DFT results

| Formula | Space group | Case | Method | Result |
|---|---|---|---|---|
| Ni6CuAgAl8 | Cmmm | - | MACE-MPA-0 (machine-learned potential) | bulk modulus 153 GPa |
| monoclinic Se1 Te5 | P2 | (100) face, 11.6 Å thick | PBE+D3 | surface energy 0.62 J/m² |